DFT results

Within TM, MgGa2SnN4 in I-42m is found to have an electron effective mass m* of 0.14 m_e.
Within GGA-PBEsol, BaSrS2O6 in R-3 (remark: doubtful: two programs disagree under PBEsol) is found to have an electron effective mass m* of 1.64 m_e.
Sc2Hf2O7 in Fd-3m was studied in HSE, where its electron effective mass m* equals 0.66 m_e.
Within r²SCAN, CdGa4Sb4S in R3m is found to have an electron effective mass m* of 0.04 m_e.
Within r²SCAN+D3(BJ), Mg3ZnSi2O8 in R-3m is found to have an electron effective mass m* of 0.37 m_e.
Sr5AsP7 in Cm was studied in LDA, where its electron effective mass m* equals 0.37 m_e.
Cd8S5Te3 in P3m1 was studied in EV93, where its electron effective mass m* equals 0.16 m_e.
La2AgAuO6 in Pm was studied in vdW-DF3-opt2 (remark: doubtful), where its electron effective mass m* equals 3.25 m_e.